| crystal | symmetry | method | remark | mean distance between the Ru site and its first-shell neighbors [angstrom] |
|---|---|---|---|---|
| Ta2Ru2SiGe | Pm | DFT-r2SCAN | doubtful: the result may have an error that comes from the set-up or the analysis | 2.758 |